Calculations on RbK2GdV2O8 (#164) with DFT-r2SCAN yield a max. atomic moment of 6.85 μ_B, a magnetization of 0.34 T and a FM stabilisation energy against the most favourable competing order of 0.0 meV per magnetic atom.